Calculated properties

With r2SCAN, we obtain for VGe2 on Si(111) an interface energy per unit area of 0.918 J/m^2.
Calculations on the Sr/BP(001) contact with r2SCAN yield an interface energy per unit area of -1.84 J/m^2.
With r2SCAN, we obtain for the NbSi2/InAlP2(110) contact an interface energy per unit area of 1.42 J/m^2.
With r2SCAN, we obtain for the Lu/InAlAs2(110) contact an interface energy per unit area of -2.49 J/m^2.
Calculations on the ZrGe2/InAs(001) contact with r2SCAN yield an interface energy per unit area of 0.0519 J/m^2.
With r2SCAN, we obtain for the Al/GaSb(110) contact an interface energy per unit area of 0.906 J/m^2.
Calculations on the Tl/BAs(001) contact with r2SCAN yield an interface energy per unit area of 0.611 J/m^2.
Calculations on Er on Si(001) with r2SCAN yield an interface energy per unit area of -1.82 J/m^2.